DFT results

* low-cristobalite SiO₂(101) (single-silanol coverage: 4.9 nm⁻²), those unreacted O-H bonds that were held in place (1 per cell) around the step O-H* + RuCpEt(CO)2 → O-Ru(C5H5)(CO)2* + C2H6, computational cell 1.6 nm² in area: finite-field PBEsol (remark: not checked against measurements; each bond is taken as a local mode) summed IR stretch intensity (before the step, E ⊥ surface) 2 km/mol